Calculated properties

LaFeAl2O6 in P4/mmm by AM05 (remark: not the ground state; doubtful: it includes the strain energy of another functional's geometry) → E_form -2.50 eV per atom
Nb2Sn3S10 in C2/m by optB88-vdW (remark: doubtful: it includes the strain energy of another functional's geometry) → E_form -0.73 eV per atom